Simulation summary

1. orthorhombic Mg(OH)<sub>2</sub> in Pmc2<sub>1</sub>: r2SCAN+rVV10 mass per unit volume 2.42 g/cm^3, formation energy ΔE<sub>cp</sub> relative to the most competing phases 48 meV/atom, E<sub>coh</sub> 4.30 eV/atom [expt.: Mg(OH)2 (P-3m1): cohesive energy 2007 kJ/mol (standard enthalpy of atomisation); Mg(OH)2 (brucite, P-3m1): density 2.39 g/cm³]
2. monoclinic CrVO<sub>3</sub> in P2/c: r2SCAN+U calculated band gap 1.0 eV
3. tetragonal Ca<sub>4</sub>Eu<sub>2</sub>Mg<sub>3</sub> in I4/mcm: GGA-PBE net magnetic moment μ 1.7 μ_B/atom
4. LaFe2AsF4 in C2: r2SCAN+U maximum on-site magnetic moment 3.19 μB, magnetization 0.00 T, energy of the lowest non-ferromagnetic order relative to the ferromagnetic state -72 meV per magnetic atom